compound & symmetry & system & theory & remark & result \\
\hline
Ag₅Sr & F-43m, no. 216 & at 2 GPa & WC & doubtful & density of states within about 0.2 eV of the Fermi level 0.490 states/eV per atom \\
BeZn3S4 & P-43m & - & PET-OMat-S+D3(BJ) (machine-learned potential) & - & volume 18.0 Å³ per atom \\
BiAlCdSe & R3m, no. 160 & - & DFT-r2SCAN & - & density 5.836 g/cm³; mean distance to the nearest neighbour 2.576 Å; lattice constant a 4.429 Å; lattice constant c 21.48 Å; mean distance from the Bi site to its 4 nearest neighbours 2.751 Å \\
Pb₂SrRb₂Se₄ & C2/m, no. 12 & - & DFT (LDA) & doubtful: it includes the strain energy of another functional's geometry & formation energy -1.03 eV per atom \\
TaPb₂ScO₆ & Amm2, no. 38 & - & DFT-PBEsol & doubtful & electron effective mass 0.87 electron masses \\
Ga₆PSb₅ & Pmm2, no. 25 & - & DFT-PBEsol & - & elastic Debye temperature 268.4 K \\
Al₃GaSc₂ & R-3m, no. 166 & - & DFT-r2SCAN & - & volume 17.7 Å³ per atom \\
CV2 & P-3m1 & -1.2% uniaxial strain along [11-20] & DFT-PBEsol & - & lowest optical phonon at the zone centre (negative if imaginary) 222.1 cm⁻¹ \\